When BLuS3 in No. 12 is calculated with HSE, the theoretical smallest direct gap is 2.650 eV.
We ran GFN1-xTB (tight binding) on NbPt2S5Se in No. 156 (remark: doubtful: it relaxed to a cell whose proportions differ from the given one's by over 8%) and found that its volume is 17 Å³/atom.
When Se4TaTe2Zr2 in No. 12 is calculated with BEEF-vdW, the energy of formation is -1.0 eV/atom.
We ran r²SCAN on MoFe2InN in P4/mmm and found that its lowest optical phonon at the zone centre (negative if imaginary) is 111.9 cm⁻¹.
When AlEuGe2In in No. 156 is calculated with rVV10+U+SOC, the largest spin moment on one atom is 6.674 μB and the largest orbital moment on one atom, in size is 0.041 μB.
When YAgSe2 in C2/m is calculated with MVS, the hole mass (harmonic mean over directions) is 0.451 m_e.
When CoSiZr in No. 129 is calculated with LDA (VWN), the density of states within about 0.4 eV of the Fermi level is 0.772 states/eV per atom.
When AgGaBr4 in C2 is calculated with r²SCAN, the static permittivity is 5.